- rhombohedral LiErS₂ (R-3m, rhombohedral): DFT (r2SCAN) electron density of states mass 1.2 m_e, effective density of conduction states at 300 K 3.3e+19 per cm³, distance to the next conduction band 2.92 eV, hole mass 0.95 m_e, hole density of states mass 2.8 m_e, effective density of valence states at 300 K 1.2e+20 per cm³
- tetragonal AmOI (P4/nmm, tetragonal): r2SCAN+rVV10 field gradient Vzz (O) -1.17 ×10²¹ V/m², field gradient's asymmetry (O) 0.00, quadrupole coupling size (O) 0.722 MHz, highest NQR line (O) 0.217 MHz, field gradient Vzz (I) -4.80 ×10²¹ V/m², field gradient's asymmetry (I) 0.00
- orthorhombic ordered Ga₁.₅Al₀.₅Br₃ (Cmc2₁, orthorhombic): r2SCAN+rVV10 distance to the next valence band 0.00 eV
- Cs2SrUSe4 (P2/m): r2SCAN+rVV10 sizes of spin moments (with spin-orbit coupling, U) 1.89 μB
- triclinic Na₄Bi₂O₅ (P-1, triclinic): DFT (r2SCAN) calculated least direct gap 2.60 eV, calculated band gap with spin-orbit coupling 2.46 eV
- Y3Cu2Al (P4/mmm): DFT (r2SCAN) interband ε2 (0.5 eV) 77, interband ε2 (0.75 eV) 45, interband ε2 (1 eV) 22, interband ε2 (1.25 eV) 19, interband ε2 (1.5 eV) 17, interband ε2 (2 eV) 18
- Sr3Mg2Cu4 (C2/m): DFT (r2SCAN) states at the Fermi level 0.50 per eV per atom
- rhombohedral Ba₈Pt₃Si₄₃ (R32, rhombohedral): DFT (r2SCAN) shear modulus 58.5 GPa, Young's modulus 143 GPa, Poisson ratio 0.22, density 4.29 g/cm³, hydrostatic bulk modulus 85.1 GPa, universal anisotropy index 0.12
- MgNi4In8 (I4/mmm): DFT (r2SCAN) elastic constant (C11) 148 GPa, elastic constant (C12) 77.4 GPa, elastic constant (C13) 59.1 GPa, elastic constant (C33) 129 GPa, elastic constant (C44) 23.6 GPa, elastic constant (C66) 28.3 GPa
- HfNi6Si4 (P-6m2): DFT (r2SCAN) states at Fermi level with spin-orbit coupling 0.66 per eV per atom, cohesive energy with spin-orbit coupling 5.37 eV/atom
- AcPdSbH (P3m1): DFT (r2SCAN) interband ε2 (3 eV) 9.5, interband ε2 (5 eV) 8.1
- tetragonal LiAgInF₆ (P4₂nm, tetragonal): hybrid DFT (HSE06) calculated least direct gap 2.64 eV